| crystal | symmetry | system | functional | result |
|---|---|---|---|---|
| Fe8Al18Si5 | R-3 | start: r²SCAN | G0W0@r2SCAN | minimum direct band gap Eg (G0W0 on r2SCAN) 0.53 eV; energy difference between the lowest direct and fundamental quasiparticle gaps (G₀W₀, r²SCAN starting point) 0.16 eV |
| TaV2O6N | Pa-3 | - | r2SCAN | total magnetic moment per atom 0.00 μ_B/atom |
| Ti2VO6 | P42/m | - | r2SCANh | E_form -3.13 eV/atom |
| BeP | Pbca | - | r2SCANh | E_form -0.26 eV/atom |
| Ba2ZrO3(TeO3) | Cm | - | r2SCAN | E_form -2.76 eV/atom |
| Mo3AlGe3Si2 | P1 | - | r2SCAN | calculated density 7.55 g/cc; decomposition energy (negative if stable) 39 meV/atom; cohesive energy per atom 4.86 eV/atom; Fermi-level density of states 0.32 per eV per atom |
| Rb2UWSb2O12 | P2 | - | r2SCAN | average volume per atom 17.6 Å³/atom |
| Cd5Bi2 | R-3m | (10-11) surface | r2SCAN+D4 | surface formation energy 0.40 J/m2 |